First-principles data

* antipolar Pbca HfO2 (210) slab in vacuum (8 cation layers), indexed with a = 10.0 Å, b = 5.2 Å, c = 5.0 Å, coverage of 6 H2O per 73 Å² on each surface: LDA on r²SCAN+rVV10 geometries (remark: not checked against measurements) E − E_ref (ref.: bulk monoclinic P21/c with isolated H2O at 0 K) -176.6 meV per cation, relative energy of the parent bulk polymorph, referenced to bulk monoclinic P21/c 28.9 meV per cation